| crystal | case | theory | mean length of its W–W bonds with the surface prior to the kick [Å] | interatomic distance in the W–H bond to the surface before momentum transfer [Å] | mean hydrogen-tungsten bond length to the surface before the kick [Å] | initial W-H bond length within the group [Å] | total QTAIM charge of the group prior to recoil [e] | Bader effective charge of the struck tungsten atom before momentum transfer [e] |
|---|---|---|---|---|---|---|---|---|
| clean W(110) + 4.7 H/nm² | recoil ejection of WH from the surface, outward normal recoil on the WH moiety as a whole, bridging ligands shared with neighbours included, surface coordination 10 W-W/1 W-H/2 H-W, W 1.11 Å down from the highest atom, 0.85 nm² surface cell, 0 K | r2SCAN | 2.90 | 2.01 | 2.04 | 1.91 | -0.22 | 0.22 |